Simulation summary

At the r2SCAN-D4/SMD//B3LYP-D4 level, the aqueous cleavage of the Si-O bond of Si(CH2NH2)(OH)2-OSiH3 (a cluster model of a low-k film or a silane's monolayer) by HF with H3O⁺ (explicit solvation by 3 extra waters, 1 molar etchant in preassociated form, associative channel) (remark: this method missed its lab check; in ωB97M-V/SMD it lies below a neighboring minimum, so is no barrier from that side) shows a relative Gibbs energy of TS2 (hydrogen transfer, 25 °C, separated reactants as zero) of -59.5 kJ/mol.
At the r2SCAN-D4//ωB97X-D3(BJ) level, the gas-phase dissociation SiMe2(OMe) → SiMe2 + OCH3 (remark: not checked against measurements) shows a BDE at 0 K of 3.85 eV.
At the r2SCAN with HSE06 band edges + a polaron self-interaction correction level, a substitutional In impurity at the Sn site in cassiterite (SnO₂) (optimal growth conditions for doping, In at -2.98 eV and Sn at -3.41 eV on a chemical-potential scale where the pure elements are 0) (remark: not checked against measurements) shows a defect formation energy at the valence band maximum (q = 0) of 2.12 eV.
At the transition-state theory on r2SCAN+rVV10 level, the reaction Ru(PhEt)(Et-chd) → Ru(PhEt)* + Et-chd (Ru(PhEt)(Et-chd) = (1-ethyl-1,4-cyclohexadiene)(ethylbenzene)ruthenium) on amorphous TiO2 with 4.1 OH per nm² (1.46 nm² cell, gas at 10 Pa) (remark: this method missed its lab check on sticking probabilities; a higher saddle may lie on the way; a lower path may exist; an upper limit; crowded by its periodic images; its electronic state is in doubt; may be too low, as electrons probably enter the slab's coarsely sampled conduction band; one patch of a glass that a learned potential made) shows a log₁₀ of the net reaction rate per surface site (s⁻¹) at 150 °C, side reactions ignored of -5.3, a log₁₀ of the net reaction rate per surface site (s⁻¹) at 250 °C, side reactions ignored of -2.6, a log₁₀ of the net reaction rate per surface site (s⁻¹) at 350 °C, side reactions ignored of -1.7 and a log₁₀ of the net reaction rate per surface site (s⁻¹) at 450 °C, side reactions ignored of -1.4.
According to r2SCAN+rVV10, one Ar atom in hydrogenated amorphous silicon carbonitride (a-SiCN:H, 39 at.% H, Si₃₆N₂₂C₂₈H₅₄ cell) (saddle-point configuration at one amorphous cell's bottleneck, nearest atom 1.81 Å from the bottleneck center in the gas-free matrix, minimum penetrant–matrix distance Ar–H 2.62 Å) (remark: the glass is a bond-switching model) has a net Bader charge of the argon atom of -0.02 e, a Δr_max of the host atoms of 1.19 angstrom and a strain energy stored in the glass of 0.22 eV.
At the ωB97M-V//ωB97X-D3(BJ) level, gaseous Rh(PF3)4 (name: tetrakis(trifluorophosphine)rhodium) shows a Rh 4d component of the MO hosting the attached electron after geometry relaxation of the anion of 44 %, a P 3p component of the MO hosting the attached electron after geometry relaxation of the anion of 24 %, a P 3s component of the MO hosting the attached electron after geometry relaxation of the anion of 14 %, a F 2p component of the MO hosting the attached electron after geometry relaxation of the anion of 10 %, a portion of the geometry-optimised anion's extra-electron orbital falling outside the shells occupied in the free atoms of 6 % and an rms radius of the added electron's orbital at the anion equilibrium geometry of 1.8 angstrom.
According to PBEsol, the band of the Si-H stretch of SiH3 bonded to Si (3 modes per cell) at the reacting site after the step SiH2(g) + H* → SiH3* (at a surface Si atom at a step's edge; with very narrow terraces) on hydrogen-terminated 4H-SiC(000-1) surface with bilayer-high steps (in-plane cell area of 2.6 nm²) (remark: not checked against measurements; the product may have lower forms) has an infrared band strength per cell for out-of-plane polarisation of 38 km/mol.
At the B3LYP-D4/C-PCM level, the first intermediate of Si–O bond scission in SiF₃-OSi(OH)₃ (SiO₂ cluster model) by aqueous H₂PO₄⁻ (3 further explicit waters, etchant at 1 mol/L, associative path; at this point: adduct) shows a length of the Si–O bond to the leaving group of 1.641 angstrom.